Computed values

We ran HSE06 ΔSCF on r2SCAN geometries on an In atom (neighbours O at 2.05, 2.07, 2.13 and 2.14 Å; H at 2.00 Å; nearest metal In at 3.30 Å; 2.0 Å from the defect) at interstitial H (charge -1; as H on metal; nearest metals In at 2.0 Å, In at 2.0 Å, In at 2.3 Å, Zn at 3.0 Å and Zn at 3.0 Å) in amorphous In-Ga-Zn oxide (In:Ga:Zn = 4:2:3) (remark: not checked against measurements; a learned potential made the glass; usually not the lowest form at this charge; includes a lasting rearrangement of the glass; without the cell's charged background, about 0.2 eV higher per unit of positive charge) and found that its In 3d BE shift vs. mean In BE of the defect-free film is -0.10 eV.
When an In atom (neighbours O at 2.13, 2.14, 2.16 and 2.17 Å; H at 1.84 Å; nearest metal In at 3.17 Å; 1.84 Å from the defect) at an O vacancy holding two H (charge 0; as two H on metals; the missing O was bonded to 4 In; nearest metals In at 2.2 Å, In at 2.2 Å, In at 2.2 Å, In at 2.3 Å and In at 3.7 Å) in In-Ga-Zn oxide (amorphous, 4:1:1 metal atomic ratio) is calculated with r2SCAN ΔSCF (remark: not checked against measurements; a learned potential made the glass; includes a lasting rearrangement of the glass), the In 3d BE shift vs. mean In BE of the defect-free film is 0.32 eV.
When an In atom (with a share of the trapped electrons; neighbours O at 2.09, 2.26, 2.29 and 2.35 Å; nearest metal Ga at 2.75 Å; 3.53 Å from the defect) at interstitial H (charge -1; as a hydroxyl; nearest metals In at 2.6 Å, Ga at 2.8 Å, Ga at 2.8 Å, In at 2.9 Å and Ga at 3.0 Å) in amorphous In-Ga oxide (In:Ga = 3:1) is calculated with LAK ΔSCF on r2SCAN geometries (remark: not checked against measurements; a learned potential made the glass; it may ionize in a larger cell; metals trap two of the electrons, and in HSE06 such forms are almost never as stable as charge +1; without the cell's charged background, about 0.2 eV higher per unit of positive charge), the In 3d BE shift vs. mean In BE of the defect-free film is -0.62 eV.
When a metal with a share of the trapped electrons at an O vacancy (charge 0) in amorphous In-Ga oxide (In:Ga = 1:1) is calculated with HSE06 ΔSCF on r2SCAN geometries (remark: not checked against measurements; a learned potential made the glass; some sites may ionize in a larger cell; some sites aren't minima in HSE06; some sites include a lasting rearrangement of the glass), the mean shift in In 3d core-electron binding energy (ΔCEBE) across 17 sites where the atom is indium, measured from that element's average in the defect-free film is -0.37 eV, the lowest shift in In 3d core-electron binding energy (ΔCEBE) among 17 indium sites, measured from the indium mean in the defect-free film is -0.96 eV, the ΔBE(In 3d) relative to the In mean in the defect-free film (max of 17 In sites) is 0.18 eV, the site-to-site variation (1σ) in the In 3d core-level shift across the 17 sites where the atom in question is In is 0.29 eV, the mean In 3d binding energy of the 12 sites bound to 4 O minus that of all In atoms in the defect-free film is -0.35 eV and the mean In 3d binding energy of the 3 sites bound to 5 O minus that of all In atoms in the defect-free film is -0.54 eV.